Simulation summary

Within HSE06 on r²SCAN geometries, an In atom (bonded to 5 O; to 6 O without the defect; 2.45 Å from the defect) at an O vacancy holding two H (charge +2; as one H on metal and a hydroxyl; the missing O was bonded to 3 In and 1 Ga; nearest metals In at 2.1 Å, Ga at 2.2 Å, In at 2.2 Å, In at 2.5 Å and In at 3.4 Å) in amorphous In-Ga oxide (In:Ga = 3:1) (remark: such values missed their lab check, which had only other elements; a learned potential made the glass) is found to have a quadrupole coupling C_Q of ¹¹⁵In of -256 MHz.
The complex formed by a Mg substitutional on Hf and a Ti substitutional on Hf (Mg_Hf–Ti_Hf) in hafnium oxide (Pca21) (most stable geometry for each charge state) was studied in r2SCAN (remark: the pair may not be bound; the supercell may bias an open shell's anisotropy; not checked against measurements), where its slope of the formation energy with tensile biaxial strain in the (001) plane (charge -3, Fermi level at the valence band top) equals -28 meV/% and its slope of the formation energy with tensile strain under uniaxial stress along [100] (charge -3, Fermi level at the valence band top) equals 41 meV/%.